Calculated properties

| crystal | case | functional | remark | result |
|---|---|---|---|---|
| H$_2$O coadsorbed with acac on Mo(321) (acac preadsorbed at 1.8 nm⁻²) | 1.67 nm² cell, acac: acetylacetonate | optB88-vdW//rev-vdW-DF2 | the same calculation in rev-vdW-DF2 missed its lab check on clean surfaces; the layer has a lower arrangement that the search missed | surface binding energy of the adsorbate, E$_b$ (negative if bound) -0.74 eV |
| EtOH adsorbed on α-cristobalite SiO2(101) with 4.9 Si-H per nm² | coverage 0.61 per nm², intact | r²SCAN+rVV10 | not checked against measurements | adsorption energy, negative when adsorption is favourable -0.37 eV |
| I adatom on Ru(0001) precovered with 5.9 Cl atoms per nm² | lateral cell area: 1.02 nm² | r²SCAN+rVV10//rev-vdW-DF2 | the same calculation in rev-vdW-DF2 missed its lab check on clean surfaces | surface binding energy of the adsorbate, E$_b$ (negative if bound) -3.15 eV; change in adsorption energy relative to the clean surface (positive = weaker binding) 0.76 eV |